{"compound": "tetragonal (P42/nmc) phase of ZrO₂ doped with Nd on 6.25% of cation sites, with 1.56% of the O sites vacant for charge compensation", "system": "epitaxially strained to the (111) plane of the polar phase at -2% biaxial strain, in its own lowest-energy orientation, single Zr₃₀Nd₂O₆₃ SQS", "method": "r²SCAN+rVV10", "effective coordination number of Nd": 7.9, "mean bond length of Nd [Å]": 2.390, "effective coordination number of Zr": 6.7, "mean bond length of Zr [Å]": 2.147, "effective coordination number of O": 3.4, "mean bond length of O [Å]": 2.158}